orthorhombic titanium iridium oxide (TiIr2O7) (Pnna)
functional: r²SCAN+rVV10
mean atomic volume: 10.5 A^3/atom

tetragonal potassium barium iron oxide (KBa5Fe7O16) (I-4)
functional: r²SCAN+U
mean atomic volume: 19.5 A^3/atom